DFT results

Task: estimate the MS2 result for a slab cut parallel to the (110) plane of tantalum tetratelluride (thickness ~9 Å, S replacing the outermost Te atoms).
Answer: work function Φ 4.26 eV

Q: What does PBEsol give for a neutral F interstitial in CdPtF6 (space group R-3) (32-atom cell)?
A: The maximum displacement of a host atom from its unrelaxed position is 1.088 Å.

Q: What does SevenNet-0 (machine-learned potential) give for the (0001) surface of VAlBi (space group P3112) (4.8 Å film)?
A: The surface energy per unit area is 0.25 J m-2.

Task: estimate the PBE result for a Zn dopant on a Ni site in orthorhombic MnCoPdNi (space group Pmmm) (x_Zn = 12.5%).
Answer: density of states within about 0.4 eV of the Fermi energy 1.114 states/eV per atom, spin polarization near the Fermi level -29.57 %, total spin magnetic moment of the cell 47.45 Bohr magnetons and largest single-site spin moment (m_max) 3.381 Bohr magnetons

Q: What does PET-OMat-S (machine-learned potential) give for a neutral vacant P site (site 1 of 3) in monoclinic In₂Al₃P₅ (space group Cm) (30-atom cell, chemical potentials of the pure elements)?
A: The defect formation enthalpy ΔH_f is 3.33 eV.

Q: What does PET-OMat-S (machine-learned potential) give for monoclinic MgZnS₂ (space group Cm)?
A: The mixing energy relative to ZnS and MgS in the P63mc structure is 9.162 meV atom⁻¹.

Q: What does PBEsol give for rhombohedral Ga₃Al₂As₄Sb (112̄0) (space group R3m) (film thickness 8.2 Å)?
A: The electron affinity (EA) is 4.16 eV.

Task: estimate the PBEsol result for orthorhombic Zr₂TaTiSi₈ (space group C222).
Answer: V/N 15.1 Å³/atom

Q: What does MACE-MPA-0 (machine-learned potential) give for a Nb dopant on a Hf site in orthorhombic Pb₂HfTiO₆ (space group Amm2) (on 1 of 4 sublattice sites)?
A: The substitutional energy is 2.66 eV.

Task: estimate the HSE06@PBE result for antifluorite disodium selenide (110) (film thickness 4.8 Å).
Answer: calculated minimum direct band gap 3.010 eV

Q: What does optB88-vdW give for a neutral Se vacancy (next to 3 Nb) in NbWSe4 (space group P-6m2) (24-atom cell)?
A: The density of states within about 0.4 eV of the Fermi energy is 0.251 states/eV per atom.

Task: estimate the PET-OMat-S+D3(BJ) (machine-learned potential) result for trigonal Ga₄In₄AsP₃Sb₄ (space group P3m1).
Answer: compression modulus 55 GPa